DFT results

SnZnO2 (P-1), neutral Sn vacancy (4-fold site), 32-atom cell
functional: BEEF-vdW
theoretical widest gap near the Fermi level: 0.972 eV
theoretical gap between filled and empty levels: 0.972 eV

Cd<sub>2</sub>Mg<sub>2</sub>STe<sub>3</sub> (P1), substitutional Bi on the Te site (Bi<sub>Te</sub>) (next to 3 Cd and 1 Mg), 1 in 12
functional: mBJ
net spin moment of the cell: 1 μB
largest spin moment on one atom: 0.317 μB

Br<sub>2</sub>I<sub>2</sub>LiMnNa (C2)
functional: r²SCAN+rVV10
formation energy: -1.50 eV/atom

IrSr<sub>2</sub>Zn (R3m), neutral Ir-site vacancy (V<sub>Ir</sub>), 28-atom cell, from the pure elements
functional: PBEsol
formation energy: 0.65 eV

chalcopyrite silver aluminium selenide, substitutional Cr on the Ag site (Cr<sub>Ag</sub>), 1 in 10
functional: HSE06
theoretical gap between filled and empty levels: 1.020 eV
net spin moment of the cell: 5 μB
largest spin moment on one atom: 4.244 μB

CoIn5 (I4/mcm), (100) surface, 6.9 Å film
functional: PBEsol
surface energy: 0.67 J/m2

Rb2AcLaS4 (P2/m), I substituting for S (next to 2 Ac, 1 La and 3 Rb), 1 in 16
functional: r2SCAN
substitution energy: 1.91 eV

Ge<sub>2</sub>Mg<sub>4</sub>PdPt(11-20) surface (P-6m2), 6.6 Å film
functional: PBEsol
surface energy: 1.03 J/m2

BaIr<sub>2</sub>Sn<sub>2</sub> (I4/mmm), neutral Ba-site vacancy (V<sub>Ba</sub>), 25-atom cell
functional: r2SCAN
density of states within about 0.4 eV of the Fermi level: 0.344 states/eV per atom

F<sub>3</sub>KLi<sub>2</sub>(100) surface (I4/mmm), 7.5 Å film
functional: r²SCAN+D3(BJ)
ionization potential: 7.56 eV

Ti4Ir3 (P63/m)
functional: PBEsol
formation energy: -0.70 eV/atom

CdHg<sub>5</sub>O<sub>6</sub> (P-1)
functional: HSE06+D3(BJ)
remark: doubtful: it includes the strain energy of another functional's geometry
energy of mixing from HgO and CdO in the C2/c structure: 21.08 meV/atom

Ba<sub>3</sub>Ca<sub>2</sub>O<sub>12</sub>SrTc<sub>2</sub> (P-4)
functional: r2SCAN
density of states within about 0.4 eV of the Fermi level: 0.544 states/eV per atom
energy of mixing from Ba2CaTcO6 and Sr2CaTcO6 in the I4/m structure: 7.215 meV/atom

CoGeIrTi(100) surface (I-4m2), 3.8 Å film
functional: r2SCAN
theoretical band gap: 0.00 eV

ILaNa<sub>2</sub>O<sub>6</sub> (R-3), substitutional F on the O site (F<sub>O</sub>), 1 in 18
functional: r²SCAN+D3(BJ)-ATM
remark: doubtful: it includes the strain energy of another functional's geometry
substitution energy: -0.98 eV

Al<sub>2</sub>As<sub>5</sub>Ga<sub>6</sub>N<sub>3</sub> (P1), substitutional C on the N site (C<sub>N</sub>) (site 2 of 3), 1 in 6
functional: TM
remark: doubtful: it includes the strain energy of another functional's geometry
substitution energy: 1.83 eV